DFT-HSE06 run on c-Si, complex formed by substitutional sulfur and the nickel interstitial (S_Si–Niᵢ), charge +1, spin 1/2, about C1 symmetry, nucleus: Si with 4 Si at 2.35 to 2.36 Å, 4.64 Å from the atom with the most spin (remark: the isotropic part lacks core polarization) finished: isotropic ²⁹Si hyperfine coupling a = -36.5 MHz, axial ²⁹Si hyperfine coupling b (A∥ = a + 2b) = -2.66 MHz
PBEsol on HSE06 geometries run on zinc-blende SiGe, manganese dopant on a silicon site (MnSi), an ordered alloy, charge +1, spin 1, about Td symmetry, nucleus: Si with 4 Ge at 2.40 Å, 5.55 Å from the atom with the most spin, mean of 6 alike (remark: may be spin-contaminated; the isotropic part lacks core polarization) finished: isotropic ²⁹Si hyperfine coupling a = -0.46 MHz, axial ²⁹Si hyperfine coupling b (A∥ = a + 2b) = -0.23 MHz
DD-PBE0 on HSE06 geometries run on 4H-SiC in P6₃mc, complex formed by a fluorine dopant on a carbon site and a vanadium dopant on a silicon site, 4H polytype, charge +1, spin 3/2, on the hexagonal site of C and the quasi-cubic site of Si, about C1 symmetry, nucleus: Si with 4 C at 1.87 to 1.89 Å, 5.31 Å from the atom with the most spin (remark: this charge is never the stable one; a state with opposed spins is lower; the ground state is unsure; the isotropic part lacks core polarization) finished: isotropic ²⁹Si hyperfine coupling a = -14.4 MHz, axial ²⁹Si hyperfine coupling b (A∥ = a + 2b) = -1.15 MHz